Simulation summary

Formula	Theory	Remark	Result
ZrSiO₄ (100) with a Ba₄Ta₂O₉ (101̄2) overlayer	r²SCAN+rVV10	-	work of separation per unit area 0.77 J m⁻²; minimum distance across the interface d_min 1.94 Å; interfacial dipole shift -1.17 eV
Pm-3m NbO(100) on P63/mmc Ti2AlN(0001)	r²SCAN+rVV10	-	work of separation per unit area 4.03 J m⁻²; minimum distance across the interface d_min 2.43 Å; Φ(NbO) − Φ(Ti₂AlN) -1.41 eV
Ti (112̄0) contact to monolayer h-BN	r²SCAN+rVV10	-	unrelaxed work of separation W_sep 1.254 J m⁻²; interface distance d 2.20 Å; WF of the contact 3.313 eV; VL shift on addition of the two-dimensional layer -0.314 eV
monolayer ZrSe3 on Nb2CS2	r²SCAN+rVV10	-	unrelaxed work of separation W_sep 0.330 J m⁻²; interface distance d 3.323 Å; WF of the contact 5.612 eV; VL shift on addition of the two-dimensional layer -0.199 eV
PbS (100) with a TiH₂ (112) overlayer	r²SCAN+rVV10	this method failed a lab check: work of separation	work of separation per unit area 1.19 J m⁻²
TaRu on AlN(0001)	r²SCAN with HSE06 band edges	this method failed its lab check	Ec − EF at the interface 2.78 eV; EF − Ev at the interface 2.82 eV
TiAlN₂ (001) [rock salt (100)] with a Ni₃Si (110) overlayer	r²SCAN+rVV10	-	work of separation per unit area 3.51 J m⁻²; minimum distance across the interface d_min 1.90 Å; Φ(Ni₃Si) − Φ(TiAlN₂) 2.75 eV
Pnma YF3(010) on I-42d CuGaSe2(110)	r²SCAN+rVV10 with HSE06 band edges	-	VBO (YF₃ relative to CuGaSe₂) -5.43 eV; CBO (YF₃ relative to CuGaSe₂) 3.52 eV